First-principles data

With DFT (PBEsol), we obtain for a film, in (001) orientation, of LaPd4Sn6 (roughly 10 angstroms thick, using the ordered phase's crystallographic axes, outermost tin atoms replaced by germanium) a work function Φ of 4.5 eV.

With PET-OMAD-S (machine-learned potential), we obtain for SrCuBi [P-6m2] a bulk modulus B of 42 GPa.

Calculations on Hf3Mo2Pd [Cmmm] with DFT (PBEsol) yield a N(E) within ~0.4 eV of EF of 0.983 states/eV per atom.

Calculations on Cu8Ge [I4/mmm] with PET-OMat-S (machine-learned potential) yield a volume per atom of 12 A^3/atom.

Calculations on a (10-10)-oriented Ti2GaN MAX phase surface (5.2 Å thick film) with DFT (r2SCAN) yield a work function Φ of 4.3 eV.

With DFT (LDA), we obtain for the (010) surface of SrCaGa2 [Amm2] (8.2 Å film) a N(E) within ~0.2 eV of EF of 0.629 states/eV per atom.

Calculations on a (110)-oriented Ra2Si surface [Fm-3m] (11.4 Å thick film) with DFT (PBEsol) yield a N(E) within ~0.2 eV of EF of 0.577 states/eV per atom.

Calculations on a (100)-oriented LuPb2 surface [I4/mmm] (11.5 Å thick film) with hybrid DFT (HSE06) (remark: doubtful: it includes the strain energy of another functional's geometry) yield a surface energy γ of 0.7 J/m^2.

Calculations on a nanosheet of WReSe4 with DFT (LDA) yield a N(E) within ~0.4 eV of EF of 0.389 states/eV per atom.

Calculations on a (100)-oriented Fe3Ni4Ga surface [I4/mmm] (3.5 Å thick film) with DFT (r2SCAN) yield a net magnetization of 1.4 Bohr magnetons per atom.

With PET-MAD-S 1.6 (machine-learned potential), we obtain for the (100) surface of Rb2CaCl2I2 [I4/mmm] (10.6 Å film) a surface energy γ of 0.2 J/m^2.

With hybrid DFT (HSE06), we obtain for a (100)-oriented layered antiperovskite Na4OI2 surface (6.9 Å thick film) an IP of 5.3 eV.

Calculations on a substitutional Hf impurity at the U site (Hf(U)) in USbTe [P4/nmm] (1 out of 8) with hybrid DFT (HSE06) yield a N(E) within ~0.4 eV of EF of 0.331 states/eV per atom, a spin polarisation of the electronic states near the Fermi level of 45.55 %, a total spin moment ms of the cell of 19.68 μ_B and a largest single-site spin moment (m_max) of 2.687 μ_B.

Calculations on a (110)-oriented Ta5Nb4Pt surface [P4/mmm] (9.3 Å thick film) with DFT (r2SCAN) yield an average nearest-neighbor distance ⟨dNN⟩ of 2.741 Å, a separation of the film's two opposite outermost atomic planes of 7.020 Å and a smallest interatomic separation of 2.713 Å.

Calculations on the (010) surface of Ti5TaN6 [C2/m] (4.5 Å film) with r²SCAN+D3(BJ)-ATM+SOC yield a calculated electronic band gap of 0.0 eV.

Calculations on a substitutional In impurity at the Ta site (In(Ta)) in Ta2Co [I4/mcm] (1 out of 16) with PBEsol+DMFT yield a largest long-lived d-shell local moment in the paramagnetic state of 0.088 μ_B and a maximum instantaneous local moment of a d shell of 1.439 μ_B.

Calculations on Ti6CSb2 [Fm-3m] with PET-MAD-S 1.6 (machine-learned potential) yield a volume per atom of 16 A^3/atom.

With WC, we obtain for a (10-10)-oriented NiGe surface [P6/mmm] (14.3 Å thick film) a work function Φ of 4.4 eV.

With TM, we obtain for a (110)-oriented ordered Hf0.2Ti0.8N surface [I4/mmm] (8.6 Å thick film) (remark: doubtful: it includes the strain energy of another functional's geometry) a surface energy γ of 1.7 J/m^2.

With TASK, we obtain for Ge2BiGaTe5 [R3m] a N(E) within ~0.4 eV of EF of 0.259 states/eV per atom.

Calculations on a neutral Nb monovacancy (V(Nb)) (site 3 of 6) in Nb14WPt [Cmmm] (32-site supercell, all Δμ = 0 relative to the elemental phases) with DFT (PBEsol) yield an E_form of 3.4 eV.

Calculations on a nanosheet of Hf3VTe8 [R-3m] (2-layer-thick film) with HSE06+D3(BJ) (remark: doubtful) yield a largest single-site spin moment (m_max) of 1.916 μ_B.

Calculations on a (110)-oriented Mg4ZnSn3 surface [P4/mmm] (6.8 Å thick film) with HISS (remark: doubtful: it includes the strain energy of another functional's geometry) yield a surface energy γ of 0.6 J/m^2.

With r²SCAN+rVV10, we obtain for WIrO6 [Fm-3m] a N(E) within ~0.4 eV of EF of 0.511 states/eV per atom.